formula & system & theory & remark & harmonic vibrational wavenumber ν̃ [cm^-1] \\
\hline
α-cristobalite SiO2(101) with 4.9 single silanols per nm² & band of the C-C stretch of CH3 bonded to C (mixed with the N-C stretch of CH2 bonded to C and N; rock of CH3 bonded to C; the lower in wavenumber of 2 such; one mode per cell) at the reacting site before the step O-Hf(NEtMe)(OH)2* + H2O → O-Hf(OH)3* + HNEtMe (earlier: Hf(NEtMe)4 binds at O-H and loses NEtMe as HNEtMe, then H2O replaces the grafted group's NEtMe with OH, releasing HNEtMe (twice)), 1.6 nm² cell & PBEsol & such values missed their lab check in r2SCAN+rVV10 & 886 \\